When Sn3S2Te4 [P3m1, #156] (under uniaxial strain of +4.5% in the [11-20] direction) is calculated with rev-vdW-DF2 (remark: doubtful), the energy relative to the unstrained cell is 2.778 meV/atom. When WZ InAs (under uniaxial strain of +1% in the [0001] direction) is calculated with DFT (r2SCAN), the mean transverse strain is -0.212 %. When SbS2 [C2/m, #12] ((001)-plane biaxial strain: +3%, cell clamped out of plane) is calculated with rev-vdW-DF2, the electron effective mass is 0.56 electron masses. When TiCr2Ag9 [P4/mmm, #123] is calculated with DFT-PBEsol, the magnetic moment is 0.91 μB per atom. We ran hybrid DFT (HSE06) on ordered Mg0.4Zn0.6S [Imm2, #44] and found that its volume is 21.0 Å³ per atom. When Zr2I5F [Amm2] is calculated with vdW-DF3-opt2, the volume is 36.7 Å³ per atom. We ran SevenNet-l3i5 (machine-learned potential) on Fe6Co2Pt3Ni [Amm2, #38] (+1.5% (100) biaxial strain) and found that its volume is 12.9 Å³ per atom. We ran MACE-MPA-0 (machine-learned potential) on Ba4Sr6PdRh [Pmmm, #47] and found that its formation energy is -0.17 eV per atom.